{"compound": "zinc metasilicate (ZnSiO3)", "space_group": "C2/m", "system": "(100) surface plane, 11.8 Å thick", "method": "PBE", "CBM depth below vacuum [eV]": 4.79}
{"compound": "Cd2ZnS2Se", "space_group": "Imm2", "system": "(100) surface plane, 8.1 Å thick", "method": "WC", "CBM depth below vacuum [eV]": 4.03}
{"compound": "YScN2", "space_group": "C2/m", "system": "(010) surface, 8.3 Å film", "method": "r2SCAN", "CBM depth below vacuum [eV]": 2.39}
{"compound": "PbBrI", "space_group": "R3m", "system": "2D sheet, 3-layer slab", "method": "vdW-DF-cx", "remark": "doubtful", "CBM depth below vacuum [eV]": 3.93}
{"compound": "Mg2SnSiN4", "space_group": "I-4", "system": "(100) surface plane, 4.7 Å thick", "method": "HSE06@PBE", "CBM depth below vacuum [eV]": 3.54}
{"compound": "BiSbSeTe2", "space_group": "R3m", "system": "2D sheet, number of layers: 1", "method": "optB86b-vdW", "remark": "doubtful", "CBM depth below vacuum [eV]": 4.49}
{"compound": "GST124 (GeSb2Te4)", "space_group": "R3m", "system": "2D sheet, number of layers: 1", "method": "rev-vdW-DF2", "remark": "doubtful", "CBM depth below vacuum [eV]": 4.85}
{"compound": "RbLuSe2", "space_group": "R-3m", "system": "(11-20) surface plane, 6.2 Å thick", "method": "HSE06@PBE", "CBM depth below vacuum [eV]": 2.17}
{"compound": "GaAl2P3", "space_group": "Imm2", "system": "(100) surface plane, 5.8 Å thick", "method": "PBEsol", "CBM depth below vacuum [eV]": 5.21}
{"compound": "In3Al2As2Sb3", "space_group": "Imm2", "system": "(100) surface, 4.4 Å film", "method": "PBE", "CBM depth below vacuum [eV]": 3.89}
{"compound": "WSSe", "system": "neutral S-on-W antisite in a sheet, 36-atom cell", "method": "HSE06@PBE", "remark": "doubtful", "CBM depth below vacuum [eV]": 4.08}
{"compound": "SrSnS3", "space_group": "Pnma", "system": "(010) surface, 3.9 Å film", "method": "r2SCAN", "CBM depth below vacuum [eV]": 3.77}
{"compound": "Ge2SeTe", "space_group": "Cm", "system": "(010) surface, 6.1 Å film", "method": "HSE06@PBE", "CBM depth below vacuum [eV]": 4.12}
{"compound": "PbSnTe2", "system": "thin (110)-oriented layer, around 10 Å thick, {100} surface in the parent cubic setting", "method": "HSE06@PBE", "CBM depth below vacuum [eV]": 3.59}
{"compound": "magnesia (MgO)", "system": "thin (110)-oriented layer, approx. thickness 7 Å, Zn instead of the outermost Mg", "method": "TPSS", "CBM depth below vacuum [eV]": 4.49}
{"compound": "In2TeS", "system": "2D sheet", "method": "PBEsol", "remark": "doubtful", "CBM depth below vacuum [eV]": 4.14}